{"formula": "triclinic CoV2O6", "case": "(110) facet, top layer O, then a half-occupied layer of O, O, V and V2O2", "xc": "r²SCAN+U", "outer atoms move out from slab middle (O) [Å]": 0.00}
{"formula": "InF2", "sg": "C2/c", "case": "(111) surface, ending in F over F", "xc": "DFT-r2SCAN", "outer atoms move out from slab middle (F) [Å]": -0.04}
{"formula": "monoclinic MnTe2S6", "sg": "No. 12", "case": "(10-1) facet, top layer S, then Te", "xc": "r²SCAN+rVV10", "outer atoms move out from slab middle (S) [Å]": 0.02}
{"formula": "Rh3Te4", "sg": "C2/m", "case": "(100) surface, ending in half a plane of Rh over Te", "xc": "DFT-r2SCAN", "outer atoms move out from slab middle (Rh) [Å]": -0.26}
{"formula": "monoclinic CaMn2Bi2", "sg": "No. 11", "case": "(001) facet, top layer Bi, then Mn", "xc": "DFT-r2SCAN", "outer atoms move out from slab middle (Bi) [Å]": 0.02}
{"formula": "ScRe2O6", "sg": "P21/c", "case": "(11-1) surface, ending in O over 2 O", "xc": "DFT-r2SCAN", "outer atoms move out from slab middle (O) [Å]": 0.02}
{"formula": "CsNH2SO3", "sg": "P21/c", "case": "(001) surface, ending in half a plane of H over HO", "xc": "DFT-r2SCAN", "outer atoms move out from slab middle (H) [Å]": 0.04}
{"formula": "monoclinic InPSe2S2", "sg": "No. 5", "case": "(10-1) facet, top layer a half-occupied layer of Se, then S", "xc": "r²SCAN+rVV10", "outer atoms move out from slab middle (Se) [Å]": 0.03}
{"formula": "orthorhombic AgTeO2(NO3)", "sg": "No. 60", "case": "(120) facet, top layer a half-occupied layer of Ag2O4, then O, O, Te, O, N, N, O, Te, O, O, Ag2O4 and O", "xc": "DFT-r2SCAN", "outer atoms move out from slab middle (Ag) [Å]": -0.22}
{"formula": "rhombohedral BaBiO3", "case": "(0001) facet, top layer a half-occupied layer of Bi, then BaO3", "xc": "DFT-r2SCAN", "outer atoms move out from slab middle (Bi) [Å]": -0.19}
{"formula": "AgSCN", "sg": "C2/c", "case": "(010) surface, ending in S over C", "xc": "DFT-r2SCAN", "outer atoms move out from slab middle (S) [Å]": -0.03}
{"formula": "TaMoN", "sg": "P4/nmm", "case": "(001) surface, ending in N over Ta", "xc": "DFT-r2SCAN", "outer atoms move out from slab middle (N) [Å]": 0.01}
{"formula": "monoclinic CaBiCuSe3", "sg": "No. 11", "case": "(001) facet, top layer Se, then BiSe", "xc": "r²SCAN+rVV10", "outer atoms move out from slab middle (Se) [Å]": 0.00}
{"formula": "monoclinic LaNiGa", "sg": "No. 14", "case": "(001) facet, top layer LaGa, then Ni", "xc": "DFT-r2SCAN", "outer atoms move out from slab middle (Ga) [Å]": -0.07, "outer atoms move out from slab middle (La) [Å]": -0.11}
{"formula": "monoclinic LaAg2F6", "sg": "No. 12", "case": "(001) facet, top layer Ag, then F", "xc": "DFT-r2SCAN", "outer atoms move out from slab middle (Ag) [Å]": -0.72}
{"formula": "tetragonal GdAg2Si2", "sg": "No. 139", "case": "(101) facet, top layer a half-occupied layer of Gd, then Ag", "xc": "DFT-r2SCAN", "outer atoms move out from slab middle (Gd) [Å]": -0.40}